Simulation summary

Crystal & System & Method & Remark & Common logarithm of an upper bound on the high-pressure-limit rate constant in s⁻¹ at 200 °C & Common logarithm of an upper bound on the high-pressure-limit rate constant in s⁻¹ at 300 °C & Common logarithm of an upper bound on the high-pressure-limit rate constant in s⁻¹ at 400 °C \\
\hline
gas-phase reaction Zn(Me-amd)2 → Zn(Me-amd) + Me-amd & Me-amd: N,N'-dimethylacetamidinato & a collision-limit estimate on CCSD(T)//PBE0-D3(BJ) & not checked against measurements; the program warned about an electronic state & -23.8 & -16.1 & -10.7 \\